DFT results

Formula & Case & Functional & Remark & Absolute IR intensity A per cell (E ∥ surface, both directions summed) [km/mol] \\
\hline
low-cristobalite SiO2(101) (single-silanol coverage: 4.9 nm⁻²) & band of the symmetric Ga-C stretch of CH3 bonded to Ga (one mode per cell) at the reacting site after the step Hf-O-H* + GaMe3 → Hf-O-GaMe2* + CH4 (earlier: HfCl4 binds at O-H and loses Cl as HCl, then H2O replaces the grafted group's Cl with OH, releasing HCl (three times)), 1.6 nm² cell & GGA-PBEsol & not checked against measurements; the product may have lower forms; rough, from few k-points & 19 \\